DFT results

r²SCAN's bands with HSE06's correction to the gap (without spin-orbit coupling) predicts that Fe3Al2Si3 (P-1) (temperature: 300, doping: 20) has a calculated band gap of the bands used, negative for an overlap of 1.00 eV.